DFT results

- the reaction CH* + O* → OH* + C* on Mo(110): harmonic transition-state theory on rev-vdW-DF2 (remark: this method missed its lab check on barriers) log10 of the forward rate constant in s⁻¹ (200 °C, per site at unit coverages) -7.7, log10 of the forward rate constant in s⁻¹ (300 °C, per site at unit coverages) -4.0, log10 of the forward rate constant in s⁻¹ (400 °C, per site at unit coverages) -1.5, log10 of the backward rate constant in s⁻¹ (300 °C, per site at unit coverages) 5.9
- dissociation step *CH2C(CH2)CO → *CH2CCH2 + *CO on the (0001) facet of Ru: harmonic transition-state theory on rev-vdW-DF2 (remark: this method missed its lab check on barriers) log10 of the forward rate constant in s⁻¹ (200 °C) 9.6, log10 of the forward rate constant in s⁻¹ (300 °C) 10.3, log10 of the forward rate constant in s⁻¹ (400 °C) 10.9, log10 of the backward rate constant in s⁻¹ (300 °C, per site at unit coverages) 3.8
- reaction Rh(C2H4)2(Cp)* + O* → Rh(cyclo[CCHCHCHCH])(C2H4)2* + OH* on Rh(111): harmonic transition-state theory on r²SCAN+rVV10//rev-vdW-DF2 (remark: the same calculation in rev-vdW-DF2 missed its lab check on barriers; the slab's lower magnetic state isn't used) log10 of the forward rate constant in s⁻¹ (200 °C, per site at unit coverages) 1.4, log10 of the forward rate constant in s⁻¹ (300 °C, per site at unit coverages) 3.5, log10 of the forward rate constant in s⁻¹ (400 °C, per site at unit coverages) 5.0, log10 of the backward rate constant in s⁻¹ (300 °C, per site at unit coverages) -11.3
- elementary step MoO2Cl2* → MoO2Cl* + Cl* on the Si termination of tetragonal MoSi2(112) at 12.1 nm⁻² O precoverage, in-plane cell area 1.24 nm²: harmonic transition-state theory on optB88-vdW//rev-vdW-DF2 (remark: the same calculation in rev-vdW-DF2 missed its lab check on clean surfaces' barriers; the surface itself rearranges; an adsorbed state may be short-lived; it may split as it lands; the layer has a lower arrangement that the search missed; the saddle has no imaginary mode on a rigid slab; the layer rearranges into a higher form than its reference, and a lower one may exist; may include a further rebuilding of the surface; DFT didn't follow the whole path) log10 of the forward rate constant in s⁻¹ (200 °C) -18.6, log10 of the forward rate constant in s⁻¹ (300 °C) -13.4, log10 of the forward rate constant in s⁻¹ (400 °C) -9.8
- CHC* → C2* + H* on the Al-terminated θ-CuAl2(001) surface: harmonic transition-state theory on RPBE//rev-vdW-DF2 (remark: the surface itself rearranges) log10 of the forward rate constant in s⁻¹ (200 °C) 4.5, log10 of the forward rate constant in s⁻¹ (300 °C) 6.0, log10 of the forward rate constant in s⁻¹ (400 °C) 7.1, log10 of the backward rate constant in s⁻¹ (300 °C, per site at unit coverages) 8.9
- reaction Ti(CH3CH(CH3)O)* → Ti* + CH3CH(CH3)O* on Si-terminated C49-TiSi2(021) (axes a < c < b): harmonic transition-state theory on RPBE//rev-vdW-DF2 (remark: the saddle has no imaginary mode on a rigid slab) log10 of the forward rate constant in s⁻¹ (200 °C) -9.5, log10 of the forward rate constant in s⁻¹ (300 °C) -5.8, log10 of the forward rate constant in s⁻¹ (400 °C) -3.1, log10 of the backward rate constant in s⁻¹ (300 °C, per site at unit coverages) 2.6
- the reaction (EtCp)* → cyclo[C(CHCH3)CHCHCHCH]* + H* on Al/Ir-terminated IrAl(110): harmonic transition-state theory on r²SCAN+rVV10//rev-vdW-DF2 (remark: the same calculation in rev-vdW-DF2 missed its lab check on barriers) log10 of the forward rate constant in s⁻¹ (200 °C) 12.3, log10 of the forward rate constant in s⁻¹ (300 °C) 12.4, log10 of the forward rate constant in s⁻¹ (400 °C) 12.4, log10 of the backward rate constant in s⁻¹ (300 °C, per site at unit coverages) 6.1
- surface reaction CH2CN_ads → CH2_ads + CN_ads at the Al/Co-terminated (110) surface of CoAl: harmonic transition-state theory on optB88-vdW//rev-vdW-DF2 (remark: the same calculation in rev-vdW-DF2 missed its lab check on barriers) log10 of the forward rate constant in s⁻¹ (200 °C) 1.3, log10 of the forward rate constant in s⁻¹ (300 °C) 3.3, log10 of the forward rate constant in s⁻¹ (400 °C) 4.8, log10 of the backward rate constant in s⁻¹ (300 °C, per site at unit coverages) 3.1
- the reaction SiClOCH(CH2N(CH3)2)(CH3)* → dmap* + SiCl* on Ni-terminated δ-Ni2Si(100) (axes b < a < c), dmap: 1-dimethylamino-2-propoxide: harmonic transition-state theory on RPBE//rev-vdW-DF2 (remark: the barrier may be far too high, as the path may not begin at the reactant's lowest pose) log10 of the forward rate constant in s⁻¹ (200 °C) -1.8, log10 of the forward rate constant in s⁻¹ (300 °C) 0.7, log10 of the forward rate constant in s⁻¹ (400 °C) 2.4, log10 of the backward rate constant in s⁻¹ (300 °C, per site at unit coverages) 3.3
- surface reaction cyclo[CCCH2CH2CCHCH2CH](ads) → cyclo[CCCH2CH2CCCH2CH](ads) + H(ads) on Ir(111): harmonic transition-state theory on r²SCAN+rVV10//rev-vdW-DF2 (remark: the same calculation in rev-vdW-DF2 missed its lab check on barriers) log10 of the forward rate constant in s⁻¹ (200 °C) 7.6, log10 of the forward rate constant in s⁻¹ (300 °C) 8.6, log10 of the forward rate constant in s⁻¹ (400 °C) 9.3, log10 of the backward rate constant in s⁻¹ (300 °C, per site at unit coverages) 5.8
- MoO2(NH3)* dissociation to MoO2(NH2)* and H* on the Mo/N termination of β-Mo2N(001): harmonic transition-state theory on rev-vdW-DF2 (remark: this method missed its lab check on barriers) log10 of the forward rate constant in s⁻¹ (200 °C) -0.3, log10 of the forward rate constant in s⁻¹ (300 °C) 1.8, log10 of the forward rate constant in s⁻¹ (400 °C) 3.3, log10 of the backward rate constant in s⁻¹ (300 °C, per site at unit coverages) -1.6
- loss of one I atom from adsorbed SiFI2 to the Ni/Si-terminated NiSi(111) surface, leaving SiFI* and I*: harmonic transition-state theory on optB88-vdW//rev-vdW-DF2 (remark: the same calculation in rev-vdW-DF2 missed its lab check on barriers) log10 of the forward rate constant in s⁻¹ (200 °C) 11.8, log10 of the forward rate constant in s⁻¹ (300 °C) 12.0, log10 of the forward rate constant in s⁻¹ (400 °C) 12.1
- reaction Sc(CH3CH(CH2)CH3)Cl2* → Sc(CH3C(CH2)CH3)Cl2* + H* on Al/Sc-terminated Al3Sc(111): harmonic transition-state theory on rev-vdW-DF2 (remark: this method missed its lab check on barriers; the barrier may be too low, as DFT didn't follow the whole path) log10 of the forward rate constant in s⁻¹ (200 °C) 8.7, log10 of the forward rate constant in s⁻¹ (300 °C) 9.5, log10 of the forward rate constant in s⁻¹ (400 °C) 10.0, log10 of the backward rate constant in s⁻¹ (300 °C, per site at unit coverages) 7.0
- the reaction CCCHCCHO* + O* → CCCHCCO* + OH* on Cu(111): harmonic transition-state theory on r²SCAN+rVV10//rev-vdW-DF2 (remark: the same calculation in rev-vdW-DF2 missed its lab check on barriers) log10 of the forward rate constant in s⁻¹ (200 °C, per site at unit coverages) 1.4, log10 of the forward rate constant in s⁻¹ (300 °C, per site at unit coverages) 3.6, log10 of the forward rate constant in s⁻¹ (400 °C, per site at unit coverages) 5.1, log10 of the backward rate constant in s⁻¹ (300 °C, per site at unit coverages) 2.6
- splitting of chemisorbed SiClF2 into adsorbed SiF2 and a chlorine adatom on Si-terminated Mo5Si3(110): harmonic transition-state theory on optB88-vdW//rev-vdW-DF2 (remark: the same calculation in rev-vdW-DF2 missed its lab check on barriers) log10 of the forward rate constant in s⁻¹ (200 °C) 9.4, log10 of the forward rate constant in s⁻¹ (300 °C) 10.0, log10 of the forward rate constant in s⁻¹ (400 °C) 10.5, log10 of the backward rate constant in s⁻¹ (300 °C, per site at unit coverages) 4.3